Simulation summary

At the r2SCAN+U level, Cu2MgO4 (P2/c, No. 13) shows a net magnetic moment μ of 0.00 μ_B/atom.
According to r2SCAN, LiScAu6 (Fm-3m) has a net magnetic moment μ of 0.00 μ_B/atom.
At the r2SCAN level, ZrNiGe (Pnma) shows a net magnetic moment μ of 0.00 μ_B/atom.
According to r2SCAN, Th2SnGeTe2 (P4/nmm, No. 129) has a net magnetic moment μ of 0.00 μ_B/atom.
At the r2SCANh level, Ca4GeN4 (I-4, No. 82) shows a net magnetic moment μ of 0.00 μ_B/atom.
At the r2SCAN level, ZnScSe (P4/nmm, No. 129) shows a net magnetic moment μ of 0.00 μ_B/atom.
At the r2SCAN level, Y2GaPb5 (P4/mmm, No. 123) shows a net magnetic moment μ of 0.00 μ_B/atom.
At the r2SCAN+rVV10 level, BaSn2TeSe2 (P-3m1, No. 164) shows a net magnetic moment μ of 0.00 μ_B/atom.
According to r2SCAN, RbLuF4 (P21/c, No. 14) has a net magnetic moment μ of 0.00 μ_B/atom.
According to r2SCAN, Li2La2Pr4Ga (I4/mmm, No. 139) (remark: 4f moments left out; the magnetic order is undecided) has a net magnetic moment μ of 0.27 μ_B/atom.
According to HSE06, InGa2N3 (Cmc21, No. 36) has a net magnetic moment μ of 0.00 μ_B/atom.
According to r2SCAN+U, NiAlO2 (P21/m, No. 11) has a net magnetic moment μ of 0.00 μ_B/atom.
At the r2SCAN+rVV10 level, Mg2ZnAs2 (Fdd2, No. 43) shows a net magnetic moment μ of 0.00 μ_B/atom.
At the PBEsol level, SrInSn4 (Cmmm, No. 65) shows a net magnetic moment μ of 0.00 μ_B/atom.
At the r2SCAN level, AgZnSiTe3 (P21/c) shows a net magnetic moment μ of 0.00 μ_B/atom.
At the r2SCANh level, wurtzite gallium arsenide (P63mc, No. 186) shows a net magnetic moment μ of 0.00 μ_B/atom.